Calculated properties

According to r2SCAN+rVV10//rev-vdW-DF2, the reaction CH3CH2I* → CH2CH2I* + H* on Ru(0001) precovered with 2.9 CH2CHCH2 per nm² (1.02 nm² cell) (remark: the same calculation in rev-vdW-DF2 missed its lab check on clean surfaces' barriers; any barrier to entering the layer is left out) has an Ea,app (from the gas-phase reactant) of -0.44 eV.